{"formula": "Zn3In2O6", "sg": "R3m", "case": "-1.5% biaxial strain in the (0001) plane", "xc": "PBEsol", "E(ε) − E(0) [meV atom⁻¹]": 5.386, "mean in-plane stress σ∥ (positive = tensile) [GPa]": -4.644}
{"formula": "BeLiVO4", "sg": "I-4, tetragonal", "case": "+1.5% biaxial strain in the (100) plane", "xc": "optB88-vdW", "E(ε) − E(0) [meV atom⁻¹]": 1.386, "mean in-plane stress σ∥ (positive = tensile) [GPa]": 1.787}
{"formula": "hexagonal WC", "case": "+2.4% uniaxial strain along [0001], other dimensions held", "xc": "SevenNet-0 (machine-learned potential)", "E(ε) − E(0) [meV atom⁻¹]": 15.08, "uniaxial normal stress (compression negative) [GPa]": 18.89}
{"formula": "Ga2Te5", "sg": "I4/m, tetragonal", "case": "+1.2% biaxial strain in the (001) plane", "xc": "r2SCAN", "E(ε) − E(0) [meV atom⁻¹]": 0.788, "mean in-plane stress σ∥ (positive = tensile) [GPa]": 0.386}